NiSc3Si3 (C2/m), relaxed using the r2SCAN functional, b the shortest axis and c the longest | HSE06 + Boltzmann transport with a constant mean free path (remark: the same calculation in r2SCAN missed its lab check) | Hall carrier concentration n_H at 295 K (from the magnitude of the mean R_H) 1.35 ×10²² cm⁻³ | 295 K Hall mobility per nm of MFP 1.86 cm² V⁻¹ s⁻¹
D024 Pd3Zr (P6_3/mmc), relaxed using the r2SCAN functional | r2SCAN+SOC + Boltzmann transport with a constant mean free path (remark: the same calculation in r2SCAN missed its lab check) | Hall carrier concentration n_H at 295 K (from the magnitude of the mean R_H) 1.34 ×10²² cm⁻³ | 295 K Hall mobility per nm of MFP 1.36 cm² V⁻¹ s⁻¹
Nb3Si2 (P4/mbm), r2SCAN structure | r2SCAN+SOC + Boltzmann transport with a constant mean free path (remark: the same calculation in r2SCAN missed its lab check) | Hall carrier concentration n_H at 295 K (from the magnitude of the mean R_H) 2.15 ×10²² cm⁻³ | 295 K Hall mobility per nm of MFP 2.15 cm² V⁻¹ s⁻¹
TaPbSe2 (P-6m2), relaxed using the r2SCAN functional | PBEsol + Boltzmann transport with a constant mean free path (remark: the same calculation in r2SCAN missed its lab check; the lattice has imaginary phonons at 295 K in one or more functionals; so anisotropic that a polycrystal's value can lie far from the mean) | Hall carrier concentration n_H at 295 K (from the magnitude of the mean R_H) 1.37 ×10²² cm⁻³ | 295 K Hall mobility per nm of MFP 2.33 cm² V⁻¹ s⁻¹
NiLuC2 (Amm2), crystal structure from r²SCAN, cell edges a, b, c in order of increasing length | HSE06 + Boltzmann transport with a constant mean free path (remark: the same calculation in r2SCAN missed its lab check; the lattice has imaginary phonons at 295 K in one or more functionals; so anisotropic that a polycrystal's value can lie far from the mean) | Hall carrier concentration n_H at 295 K (from the magnitude of the mean R_H) 0.523 ×10²² cm⁻³ | 295 K Hall mobility per nm of MFP 5.52 cm² V⁻¹ s⁻¹
ZrPdGe (Pnma), r2SCAN structure, axes b < a < c | LAK + Boltzmann transport with a constant mean free path (remark: the same calculation in r2SCAN missed its lab check; its Fermi surface is small, so slight doping could change this greatly) | Hall carrier concentration n_H at 295 K (from the magnitude of the mean R_H) 0.214 ×10²² cm⁻³ | 295 K Hall mobility per nm of MFP 1.57 cm² V⁻¹ s⁻¹
Ca3Tl5 (Cmcm), r2SCAN structure, axes b < a < c | r2SCAN+SOC + Boltzmann transport with a constant mean free path (remark: the same calculation in r2SCAN missed its lab check) | Hall carrier concentration n_H at 295 K (from the magnitude of the mean R_H) 1.75 ×10²² cm⁻³ | 295 K Hall mobility per nm of MFP 1.04 cm² V⁻¹ s⁻¹
InRhLu (Pnma), relaxed using the r2SCAN functional, b the shortest axis and c the longest | r2SCAN+SOC + Boltzmann transport with a constant mean free path (remark: the same calculation in r2SCAN missed its lab check; so anisotropic that a polycrystal's value can lie far from the mean) | Hall carrier concentration n_H at 295 K (from the magnitude of the mean R_H) 1.96 ×10²² cm⁻³ | 295 K Hall mobility per nm of MFP 1.78 cm² V⁻¹ s⁻¹
InPtLu (P-62m), relaxed using the r2SCAN functional | r2SCAN + Boltzmann transport with a constant mean free path (remark: this method missed its lab check; so anisotropic that a polycrystal's value can lie far from the mean) | Hall carrier concentration n_H at 295 K (from the magnitude of the mean R_H) 1.60 ×10²² cm⁻³ | 295 K Hall mobility per nm of MFP 2.62 cm² V⁻¹ s⁻¹
Tl9Pd13 (P-3m1), relaxed using the r2SCAN functional | r2SCAN+SOC + Boltzmann transport with a constant mean free path (remark: the same calculation in r2SCAN missed its lab check) | Hall carrier concentration n_H at 295 K (from the magnitude of the mean R_H) 2.97 ×10²² cm⁻³ | 295 K Hall mobility per nm of MFP 0.783 cm² V⁻¹ s⁻¹
potassium hexaboride (KB6) (Pm-3m), relaxed using the r2SCAN functional | HSE06 + Boltzmann transport with a constant mean free path (remark: the same calculation in r2SCAN missed its lab check) | Hall carrier concentration n_H at 295 K (from the magnitude of the mean R_H) 1.83 ×10²² cm⁻³ | 295 K Hall mobility per nm of MFP 1.94 cm² V⁻¹ s⁻¹
CaAuIn (Pnma), r2SCAN structure, axes b < a < c | r2SCAN + Boltzmann transport with a constant mean free path (remark: this method missed its lab check) | Hall carrier concentration n_H at 295 K (from the magnitude of the mean R_H) 2.28 ×10²² cm⁻³ | 295 K Hall mobility per nm of MFP 1.28 cm² V⁻¹ s⁻¹
Pt2Ca (P6_3/mmc), relaxed using the r2SCAN functional | HSE06 + Boltzmann transport with a constant mean free path (remark: the same calculation in r2SCAN missed its lab check) | Hall carrier concentration n_H at 295 K (from the magnitude of the mean R_H) 1.13 ×10²² cm⁻³ | 295 K Hall mobility per nm of MFP 2.30 cm² V⁻¹ s⁻¹
Sn5Sr3 (Cmcm), relaxed using the r2SCAN functional, b the shortest axis and c the longest | PBEsol + Boltzmann transport with a constant mean free path (remark: the same calculation in r2SCAN missed its lab check) | Hall carrier concentration n_H at 295 K (from the magnitude of the mean R_H) 8.52 ×10²² cm⁻³ | 295 K Hall mobility per nm of MFP 0.231 cm² V⁻¹ s⁻¹
ZrCuGa (P63/mmc), r2SCAN structure | HSE06 + Boltzmann transport with a constant mean free path (remark: the same calculation in r2SCAN missed its lab check; the lattice has imaginary phonons at 295 K in one or more functionals) | Hall carrier concentration n_H at 295 K (from the magnitude of the mean R_H) 2.71 ×10²² cm⁻³ | 295 K Hall mobility per nm of MFP 1.89 cm² V⁻¹ s⁻¹
Ir2YSi2 (I4/mmm), relaxed using the r2SCAN functional | r2SCAN + Boltzmann transport with a constant mean free path (remark: this method missed its lab check) | Hall carrier concentration n_H at 295 K (from the magnitude of the mean R_H) 1.70 ×10²² cm⁻³ | 295 K Hall mobility per nm of MFP 2.17 cm² V⁻¹ s⁻¹
TaReSi (P-62m), r2SCAN structure | HSE06 + Boltzmann transport with a constant mean free path (remark: the same calculation in r2SCAN missed its lab check; the mean Hall coefficient's sign depends on the scattering that is assumed; may not be converged) | Hall carrier concentration n_H at 295 K (from the magnitude of the mean R_H) 37.9 ×10²² cm⁻³ | 295 K Hall mobility per nm of MFP 0.0942 cm² V⁻¹ s⁻¹
Ga7Rb (R-3m), relaxed using the r2SCAN functional | r2SCAN+SOC + Boltzmann transport with a constant mean free path (remark: the same calculation in r2SCAN missed its lab check; so anisotropic that a polycrystal's value can lie far from the mean) | Hall carrier concentration n_H at 295 K (from the magnitude of the mean R_H) 0.113 ×10²² cm⁻³ | 295 K Hall mobility per nm of MFP 11.1 cm² V⁻¹ s⁻¹
BiPd (P2_1/c), after r2SCAN structural relaxation, unit cell with a < c < b | LAK + Boltzmann transport with a constant mean free path (remark: the same calculation in r2SCAN missed its lab check) | Hall carrier concentration n_H at 295 K (from the magnitude of the mean R_H) 15.7 ×10²² cm⁻³ | 295 K Hall mobility per nm of MFP 0.273 cm² V⁻¹ s⁻¹
Sr2Pd3P3 (Immm), r2SCAN structure, axes a < b < c | LAK + Boltzmann transport with a constant mean free path (remark: the same calculation in r2SCAN missed its lab check; so anisotropic that a polycrystal's value can lie far from the mean) | Hall carrier concentration n_H at 295 K (from the magnitude of the mean R_H) 1.07 ×10²² cm⁻³ | 295 K Hall mobility per nm of MFP 2.12 cm² V⁻¹ s⁻¹
CoYSi2 (Cmcm), DFT-r2SCAN optimised structure, c_0 < a_0 < b_0 | r2SCAN+SOC + Boltzmann transport with a constant mean free path (remark: the same calculation in r2SCAN missed its lab check; so anisotropic that a polycrystal's value can lie far from the mean) | Hall carrier concentration n_H at 295 K (from the magnitude of the mean R_H) 3.72 ×10²² cm⁻³ | 295 K Hall mobility per nm of MFP 1.31 cm² V⁻¹ s⁻¹
CoLuC2 (Amm2), crystal structure from r²SCAN, cell edges a, b, c in order of increasing length | r2SCAN+SOC + Boltzmann transport with a constant mean free path (remark: the same calculation in r2SCAN missed its lab check; so anisotropic that a polycrystal's value can lie far from the mean) | Hall carrier concentration n_H at 295 K (from the magnitude of the mean R_H) 5.07 ×10²² cm⁻³ | 295 K Hall mobility per nm of MFP 0.571 cm² V⁻¹ s⁻¹
hexagonal zirconium ruthenium phosphide, relaxed using the r2SCAN functional | HSE06 + Boltzmann transport with a constant mean free path (remark: the same calculation in r2SCAN missed its lab check; so anisotropic that a polycrystal's value can lie far from the mean) | Hall carrier concentration n_H at 295 K (from the magnitude of the mean R_H) 1.25 ×10²² cm⁻³ | 295 K Hall mobility per nm of MFP 2.67 cm² V⁻¹ s⁻¹
PtMo (Pmma), relaxed using the r2SCAN functional, b the shortest axis and c the longest | r2SCAN + Boltzmann transport with a constant mean free path (remark: this method missed its lab check; so anisotropic that a polycrystal's value can lie far from the mean) | Hall carrier concentration n_H at 295 K (from the magnitude of the mean R_H) 4.37 ×10²² cm⁻³ | 295 K Hall mobility per nm of MFP 1.44 cm² V⁻¹ s⁻¹